Calculated properties

At the GFN1-xTB (tight binding) level, CSi₇ in Amm2 (+1.2% (100) biaxial strain) shows a D(E) averaged from about 0.2 eV below to about 0.2 eV above E_F of 0.142 states/eV per atom, a ΔE vs. the undeformed cell of 3.331 meV/atom and a mean in-plane normal stress in the tension-positive convention of 2.346 GPa. According to GGA-PBE, B₂In₂W in Imm2 has a D(E) averaged from about 0.2 eV below to about 0.2 eV above E_F of 0.328 states/eV per atom. According to GGA-PBEsol, BaCuO₅RuY in P4mm has a D(E) averaged from about 0.2 eV below to about 0.2 eV above E_F of 0.421 states/eV per atom and a spin polarization near the Fermi level of -0.22 %. At the DFT-LDA level, CoH₃Pb in Cmcm (+1.2% (010) biaxial strain) shows a D(E) averaged from about 0.2 eV below to about 0.2 eV above E_F of 0.388 states/eV per atom, a ΔE vs. the undeformed cell of 1.639 meV/atom and a mean in-plane normal stress in the tension-positive convention of 2.231 GPa. At the DFT-LDA level, B₄CrFe in P6̄m2 (uniaxially strained by +2% along [11̄00], zero transverse strain) shows a D(E) averaged from about 0.2 eV below to about 0.2 eV above E_F of 0.489 states/eV per atom. According to GGA-PBE, fluorite-type platinum dialuminide in Fm3̄m has a D(E) averaged from about 0.2 eV below to about 0.2 eV above E_F of 0.400 states/eV per atom and an average v_F of 9.823 10⁵ m/s. At the PBE+D3(BJ) level, ordered RuBr₁.₅I₁.₅ in Amm2 (+2.4% (100) biaxial strain) shows a D(E) averaged from about 0.2 eV below to about 0.2 eV above E_F of 0.775 states/eV per atom, a ΔE vs. the undeformed cell of 2.876 meV/atom and a mean in-plane normal stress in the tension-positive convention of 0.650 GPa. At the GGA-PBE level, PtSi₃Ti₄ in Pm (-3% axial strain in the [001] direction) shows a D(E) averaged from about 0.2 eV below to about 0.2 eV above E_F of 0.796 states/eV per atom, a ΔE vs. the undeformed cell of 5.105 meV/atom and an axial stress under uniaxial loading (tensile positive) of -3.226 GPa. According to r²SCAN, Mo₂Nb₃W₂ in Fmm2 (+2.25% (001) biaxial strain) has a D(E) averaged from about 0.2 eV below to about 0.2 eV above E_F of 0.627 states/eV per atom, a ΔE vs. the undeformed cell of 14.95 meV/atom and a mean in-plane normal stress in the tension-positive convention of 6.581 GPa. At the GGA-PBEsol level, HfSiV₂ in Fm3̄m (+2% axial strain in the [001] direction) (remark: doubtful) shows a D(E) averaged from about 0.2 eV below to about 0.2 eV above E_F of 0.962 states/eV per atom, an average v_F of 1.892 10⁵ m/s, a ΔE vs. the undeformed cell of 0.673 meV/atom and an axial stress under uniaxial loading (tensile positive) of 0.832 GPa. At the r²SCAN level, ordered Ti₀.₅Hf₀.₅Se₂ in P6̄m2 (remark: doubtful) shows a D(E) averaged from about 0.2 eV below to about 0.2 eV above E_F of 0.170 states/eV per atom. According to r²SCAN, Ga₂Ta₃ in P4/mbm has a D(E) averaged from about 0.2 eV below to about 0.2 eV above E_F of 0.298 states/eV per atom. At the r²SCAN level, GeSiCSn in Cm (at 5 GPa) shows a D(E) averaged from about 0.2 eV below to about 0.2 eV above E_F of 0.280 states/eV per atom. At the DFT-LDA level, MgPd₃ in Cmmm (remark: doubtful: the average over energy may be far from the value at the Fermi level itself, and can even change the other way) shows a D(E) averaged from about 0.2 eV below to about 0.2 eV above E_F of 0.684 states/eV per atom and an average v_F of 4.236 10⁵ m/s. According to r²SCAN, Br₆Cs₂HfV in P3̄m1 has a D(E) averaged from about 0.2 eV below to about 0.2 eV above E_F of 0.367 states/eV per atom, a spin polarization near the Fermi level of -99.86 % and a largest atomic spin magnetic moment of 2.084 Bohr magnetons. At the DFT-LDA level, Co₂Pd in P3̄m1 shows a D(E) averaged from about 0.2 eV below to about 0.2 eV above E_F of 0.888 states/eV per atom, an average v_F of 3.693 10⁵ m/s, a spin polarization near the Fermi level of -55.18 % and a largest atomic spin magnetic moment of 1.677 Bohr magnetons.